Computed values

At the r2SCAN on r2SCAN+rVV10 geometries level, an unsupported 3-cation-layer (111) slab cleaved from ferroelectric o-Hf0.5Zr0.5O2 (Pca21) (polar axis c, Hf and Zr in alternate planes, with 4 H2O taken up on each face per 45 Å² cell) (remark: not checked against measurements) shows an energy of the parent bulk crystal relative to the bulk monoclinic (P21/c) phase of 54.6 meV per cation.

At the LDA on r2SCAN+rVV10 geometries level, a substrate-free ZrO2 film 8 cation layers thick, cut parallel to the (112) plane of the tetragonal P42/nmc crystal (indexed on a 3.6 × 3.6 × 5.2 Å cell, with 3 HCl taken up on each face per 37 Å² cell) (remark: not checked against measurements) shows an energy of the parent bulk crystal relative to the bulk monoclinic (P21/c) phase of 54.7 meV per cation.